DFT results

[DFT (r2SCAN)] Al4CuNiRu2 [Cm], substitutional Pt on the Ni site (PtNi), 1 in 4: lattice constant a = 5.716 Å, lattice constant b = 5.716 Å, lattice constant c = 6.964 Å, mean distance from the doped site to its 8 nearest neighbours = 2.592 Å, change in volume per atom = 1.146 %